Calculated properties

ωB97M-V/SMD//B3LYP-D4 gives the oxidative attack of aqueous H2O2, together with HF, on the Si–Ge bond of the SiGe model cluster SiH(OH)2-GeH3 (stepwise oxidation mechanism, with 3 additional explicit waters, etchant as a preformed complex at 1 M) (remark: this method missed its lab check; ωB97M-V's barriers for Ge and SiGe are far above those from measured etch rates) a gas-phase ΔEel part of the activation Gibbs energy at 25 °C of 12.9 kJ mol⁻¹, an implicit-solvent correction to the activation free energy at 25 °C of 29.4 kJ mol⁻¹, a ΔZPE‡ at 25 °C of -3.1 kJ mol⁻¹, a thermal enthalpy contribution to the Gibbs free energy of activation at 25 °C of 2.3 kJ mol⁻¹ and a −TΔS contribution to ΔG‡ at 25 °C of 43.8 kJ mol⁻¹.